Simulation summary

compound  system  method  result
bare rutile TiO2(110)  recoil ejection of O from the surface, kick 50° from the outward normal at a random open azimuth to the O atom, which has 2 O-Ti bonds to the surface and is outermost, 1.15 nm² cell at 0 K, one trajectory after a recoil of 11.1 eV  r²SCAN molecular dynamics  restoring force on O at 7.31 fs 3.74 eV/Å; restoring force on O at 17.29 fs 3.01 eV/Å; restoring force on O at 34.46 fs 0.50 eV/Å; restoring force on O at 59.36 fs 0.12 eV/Å; restoring force on O at 83.94 fs 0.10 eV/Å
bare (10-10) surface of wurtzite ZnO  recoil ejection of O from the surface, kick 25° from the outward normal at a random open azimuth to the O atom, which has 3 O-Zn bonds to the surface and is outermost, 1.34 nm² cell at 0 K, one trajectory after a recoil of 7.89 eV  r²SCAN molecular dynamics  restoring force on O at 6.59 fs 2.68 eV/Å; restoring force on O at 12.87 fs 4.07 eV/Å; restoring force on O at 20.38 fs 2.96 eV/Å; restoring force on O at 32.36 fs 1.56 eV/Å; restoring force on O at 46.27 fs 0.92 eV/Å; restoring force on O at 64.04 fs 0.35 eV/Å
initially bare cubic TaN(100), then modified (added O: 2.6 per nm²)  recoil ejection of O from the surface, kick along the outward normal to the O atom, which has 1 O-Ta bond to the surface and is outermost, 0.77 nm² cell at 0 K, one trajectory after a recoil of 9.244 eV  r²SCAN molecular dynamics  restoring force on O at 5.46 fs 7.78 eV/Å; restoring force on O at 12.84 fs 3.69 eV/Å; restoring force on O at 23.18 fs 1.79 eV/Å; restoring force on O at 34.46 fs 0.87 eV/Å; restoring force on O at 50.81 fs 0.38 eV/Å
initially clean W(110) surface with O at a coverage of 21.2 × 10¹⁴ cm⁻²  recoil ejection of O from the surface, kick along the outward normal to the O atom, which has 1 O-W bond to the surface and is outermost, 0.85 nm² cell at 0 K, one trajectory after a recoil of 9.18 eV  r²SCAN molecular dynamics  restoring force on O at 5.41 fs 7.59 eV/Å; restoring force on O at 12.45 fs 4.25 eV/Å; restoring force on O at 21.87 fs 2.34 eV/Å; restoring force on O at 36.22 fs 1.16 eV/Å; restoring force on O at 57.03 fs 0.43 eV/Å